{"compound": "Rb2LiAu3", "space_group": "P-3m1, no. 164", "method": "PBEsol", "remark": "doubtful: it includes the strain energy of another functional's geometry", "mixing enthalpy with respect to Pm-3m RbAu and Pm-3m LiAu [meV/atom]": 26.78}